Computed values

Crystal  System  Theory  d(Ge–C) at the TS (bond formed) [angstrom]  d(In–H) at the TS (bond formed) [angstrom]  d(Ge–H) at the TS (bond cleaved) [angstrom]  d(In–C) at the TS (bond cleaved) [angstrom]  Lower bound on the magnitude of the imaginary frequency at the transition state [cm-1]
Ge(100)-(2×1), with one H on each dimer atom  reaction Ge-H* + InMe3 → Ge-Me* + InHMe2 (ligand's swap with surface hydrogen), 1.28 nm² cell  r2SCAN+rVV10  2.57  1.90  1.76  2.37  174